Simulation summary

Formula	Space group	Case	Method	Remark	Result
4H-SiC	P63mc	As on Si's site next to B on C's site, on the quasi-cubic site of C and the quasi-cubic site of Si, net spin 1 μB at charge +1 and 0 μB at charge 0	HSE06 hybrid DFT	-	mass-weighted displacement ΔQ between the charge states (+1/0) 0.75 amu^½ Å; largest displacement of an atom between the charge states (+1/0) 0.06 Å
C	Fd-3m	Na on C's site, net spin 0 μB at charge +1 and 1 μB at charge 0, in a metastable form at charge 0	r2SCAN meta-GGA	the spin is unsure; may be a broken-symmetry spin state	mass-weighted displacement ΔQ between the charge states (+1/0) 1.08 amu^½ Å; largest displacement of an atom between the charge states (+1/0) 0.19 Å
zinc-blende GaAs	F-43m	interstitial Mo, net spin 1 μB at charge +1 and 0 μB at charge 0	r2SCAN meta-GGA	-	mass-weighted displacement ΔQ between the charge states (+1/0) 2.57 amu^½ Å; largest displacement of an atom between the charge states (+1/0) 0.14 Å
3C-gallium(III) phosphide	-	point defect Cl_P, net spin 1 μB at charge +1 and 0 μB at charge 0	HSE06 hybrid DFT	one charge is never the lowest (negative U)	mass-weighted displacement ΔQ between the charge states (+1/0) 12.53 amu^½ Å; largest displacement of an atom between the charge states (+1/0) 0.94 Å
wurtzite GaN	P63mc	Mn on Ga's site next to Sn on Ga's site, net spin 3 μB at charge +2 and 4 μB at charge +1	DD-r²SCAN	the pair isn't bound at some charges	mass-weighted displacement ΔQ between the charge states (+2/+1) 1.43 amu^½ Å; largest displacement of an atom between the charge states (+2/+1) 0.14 Å
zinc telluride	F-43m	point defect Ge_Zn, net spin 0 μB at charge +2 and 1 μB at charge +1	r2SCAN meta-GGA	-	mass-weighted displacement ΔQ between the charge states (+2/+1) 3.12 amu^½ Å; largest displacement of an atom between the charge states (+2/+1) 0.11 Å
near-interface N_O in an a-HfO2/a-InGaZn4O7 stack	-	2.8 Å into the amorphous HfO2 from interface 2, at a site bonded to 3 Hf + 1 Zn	HSE06 hybrid DFT	one site in one model; a metastable level; includes a wider rearrangement of the stack; not converged with the cell's size; this method missed its lab check; includes rebonding	mass-weighted displacement ΔQ between the charge states (+4/+3) 22.2 amu^½ Å
interstitial O defect in the near-interface region of a SiO2/4H-SiC(1-100) stack	-	0.1 Å into the amorphous SiO2 from interface 2, bonded to 3 Si at charge +2, bonded to 2 Si at charge -2	HSE06 hybrid DFT	one site in one model; its rebonding leaves an atom further out short of a bond; its depth differs with its charge; this method missed its lab check; includes rebonding	mass-weighted displacement ΔQ between the charge states (0/-2) 13.2 amu^½ Å
interstitial oxygen near the interface between amorphous HfO2 and the underlying amorphous Al2O3	-	1.8 Å into the amorphous HfO2 from interface 1, bonded to 2 Al + 1 O at charge +2, bonded to 4 Al at charge -2	HSE06 hybrid DFT	one site in one model; a metastable level; the defect moves or rebonds away from this site; not converged with the cell's size; its depth differs with its charge; this method missed its lab check; includes rebonding	mass-weighted displacement ΔQ between the charge states (0/-1) 26.7 amu^½ Å
rock-salt magnesia	-	point defect Tc_Mg, net spin 3 μB at charge +2 and 2 μB at charge +1	HSE06 hybrid DFT	-	mass-weighted displacement ΔQ between the charge states (+2/+1) 1.05 amu^½ Å; largest displacement of an atom between the charge states (+2/+1) 0.10 Å
monoclinic ZrO2	P21/c	Se on O's site, on the O site with 4 Zr neighbours at a mean 2.21 Å, net spin 0 μB at charge +4 and 1 μB at charge +3, in a metastable form at charge +3	HSE06 hybrid DFT	it has rearranged away from the named sites; one charge is never the lowest (negative U)	mass-weighted displacement ΔQ between the charge states (+4/+3) 3.98 amu^½ Å; largest displacement of an atom between the charge states (+4/+3) 0.35 Å
low quartz (silicon dioxide)	-	O_i–Zr_Si center, net spin 0 μB at charge 0 and 1 μB at charge -1	HSE06 hybrid DFT	-	mass-weighted displacement ΔQ between the charge states (0/-1) 4.23 amu^½ Å; largest displacement of an atom between the charge states (0/-1) 0.47 Å